Calculated properties

Crystal  Space group  System  Method  Calculated band gap [eV]  experimental value
K₂NiH₄  I4/mmm  -  PBEsol+DMFT  0.0  -
C₈H₃₂N₄O₁₆P₄  I4̄  at 2 GPa  DD-r2SCANH  10.2  -
Ti4AlC2O  P-6m2  -  DFT-HSE06  0.0  -
Sn₄Zr₄CN  C2/m  -  HSE12s  0.0  -
SnZnSe₂  I4̄2d  -  PBEsol0  1.6  -
CuAgHgSiS₄  I4̄  -  HSE12s  1.7  -
ordered Hf₀.₂₅Zr₀.₂₅Ti₀.₅Se₂  -  2D form, in-plane uniaxial ε = +0.5%, ⊥ shortest lattice translation  DFT-HSE06  0.6  -
C15 ScAl₂  Fd3̄m  constrained to the UAl₂ lattice  DFT-HSE06  0.0  unstrained ScAl2 (C15 (Cu2Mg type), Fd-3m): band gap = 0 eV (a metal, no gap)